Calculated properties

## Bi4AuFe (P2/m)
GGA-PBEsol results
mean radius of the first coordination shell around the bismuth site: 2.788 Å

## Hf2TiPd4Bi4 (Pm)
r²SCAN results
mean radius of the first coordination shell around the bismuth site: 3.046 Å